AgCu2In [P4/mmm, no. 123] | PBE | θD from elastic constants: 222.4 K
ordered Mg0.5Zn0.5Se [P3m1, no. 156] | r2SCAN | θD from elastic constants: 260.1 K
rock-salt GaP [Fm-3m] | GFN1-xTB (tight binding) | θD from elastic constants: 356.0 K [experimental value: GaP (sphalerite, F-43m): Debye temperature = 446 K]
Sn2Ge5Si5 [P1, no. 1] | GFN1-xTB (tight binding) | θD from elastic constants: 322.7 K
In2MoO6 [P4_2/mnm, no. 136] | r2SCAN | θD from elastic constants: 496.6 K
Ga7BP8 [Pm, no. 6] | GFN1-xTB (tight binding) | θD from elastic constants: 403.6 K
ScGaN2 [P3m1], at 5 GPa | PBEsol | θD from elastic constants: 495.1 K
D022 HfAl3 [I4/mmm] | PBE | θD from elastic constants: 464.6 K